Computed values

compound; space group; case; functional; cell volume per atom [Å3/atom]
rhombohedral CsRb2BiF6; R3; ε_biax = +1% in the (0001) plane; hybrid DFT (HSE06); 24.3